First-principles data

Calculations on tetragonal MnAg$_2$Cl$_4$ [#82] with sX-LDA yield a magnetic moment of 0.71 μB/atom.

Calculations on tetragonal CSe$_2$ [#136] with M06-SX yield a theoretical bandgap of 3.32 eV.

With revTPSS, we obtain for tetragonal Al$_4$Cu$_3$Co [#123] a magnetic moment of 0.07 μB/atom.

Calculations on Ba3ZnAs2O [P4/mmm] (at 0.5 GPa) with DFT (r2SCAN) yield a ΔV/V of -1.464 %.

With DFT (r2SCAN), we obtain for hcp Al [#194] (uniaxial strain ∥ [0001]: +0.8%) (remark: doubtful: the k-mesh, or the interpolation on it, may be too coarse) a lattice parameter along the a axis of 2.819 Å, a ⟨d$_{NN}$⟩ of 2.819 Å, a shortest Al–X distance (X in the first shell) of 2.819 Å, a maximum distance from Al to its first-shell neighbors of 2.845 Å and an average Poisson strain of -0.078 %.

With DFT (PBEsol), we obtain for tetragonal CuMn$_7$O$_8$ [#123] (remark: not the ground state) an electronic density of states near the Fermi level (within about 0.4 eV) of 0.473 states/eV per atom, an electron spin polarization in an energy window around E$_F$ of 22.31 %, a G$_{VRH}$ of 30.35 GPa, an aggregate Young's modulus Y (VRH) of 83.19 GPa, a single-crystal elastic constant C11 of 180.4 GPa and a single-crystal elastic constant C12 of 125.2 GPa.

With MACE-MPA-0 (machine-learned potential), we obtain for tetragonal RhCoTi$_4$ [#123] a volume of 14.9 A^3/atom.

With SCAN, we obtain for orthorhombic NiRu$_3$Zr$_2$Si$_2$Ge [#38] an electronic density of states near the Fermi level (within about 0.2 eV) of 0.575 states/eV per atom.